{"compound": "MoRuAl", "space_group": "I4mm", "system": "(110) surface, 6.2 Å film", "method": "DFT (LDA)", "density of states within about 0.2 eV of the Fermi level [states/eV per atom]": 0.667}
{"compound": "Mg1 Ni3", "space_group": "#194", "method": "DFT (LDA)", "density of states within about 0.2 eV of the Fermi level [states/eV per atom]": 1.105, "spin polarisation near the Fermi level [%]": -48.40, "largest spin moment on one atom [μB]": 0.378}
{"compound": "Cr1 Ir4", "system": "slab cut parallel to the (110) plane, about 8 Å thick ({210} on the underlying cubic axes), with Co for the outermost Ir", "method": "DFT-r2SCAN", "density of states within about 0.2 eV of the Fermi level [states/eV per atom]": 0.953, "spin polarisation near the Fermi level [%]": 14.58, "largest spin moment on one atom [μB]": 2.617}
{"compound": "ordered Hf0.75Ti0.25P (11-20)", "space_group": "#156", "system": "7.2 Å film", "method": "rev-vdW-DF2", "density of states within about 0.2 eV of the Fermi level [states/eV per atom]": 0.598}